DFT results

monoclinic ZrO2 (P21/c), Mg on Zr's site, charge -1, spin 1/2, about C1 symmetry, nucleus: Zr with 7 O at 2.03 to 2.25 Å, 2.2 Å from the atom with the most spin by PBEsol on HSE06 geometries (remark: this charge is never the stable one; the isotropic part lacks core polarization) -> ⁹¹Zr dipolar hyperfine term T (A∥ = a_iso + 2T) 0.44 MHz